Computed values

transition-state theory on optB88-vdW//r2SCAN+rVV10 run on Cu2O(100) with 5.6 bridging OH per nm² (a model of copper's native oxide), dicarbonyl(cyclopentadienyl)cobalt adsorbed, 1.43 nm² cell (remark: not checked against measurements) finished: Arrhenius Ea for molecular desorption at 250 °C = 0.72 eV, lg(k_des/s⁻¹), molecular desorption, T = 150 °C = 8.5, lg(k_des/s⁻¹), molecular desorption, T = 250 °C = 10.2, lg(k_des/s⁻¹), molecular desorption, T = 350 °C = 11.3, lg(k_des/s⁻¹), molecular desorption, T = 450 °C = 12.1